Simulation summary

According to HSE06, a rhombohedral Al1 Mg1 O4 Sc1(11-20) slab (R3m, #160) (8.2 Å thin film) has a calculated smallest direct gap of 5.041 eV.